Computed values

bare β-Si3N4(10-10), surface Si atom (bonded to 3 N, and to S of the adsorbate; 0.2 Å above the adsorbate-free surface's top heavy atom) beside intact adsorbed H2S, coverage 0.76 per nm² / r²SCAN+rVV10 / distance from Si to its nearest bonded N neighbour: 1.65 Å / max. Si-N bond distance: 1.68 Å / Si–S(ads) bond length: 2.37 Å